Calculated properties

We ran PET-OMat-S (machine-learned potential) on Nb3Zn (Pm-3m) and found that its lowest optical phonon at the zone centre (negative if imaginary) is 175.3 cm⁻¹.
We ran PET-OMAD-S+D3(BJ) (machine-learned potential) on Cs2TlCl3 (Immm) (-0.75% isotropic strain within the (001) plane) and found that its lowest optical phonon at the zone centre (negative if imaginary) is -38.11 cm⁻¹.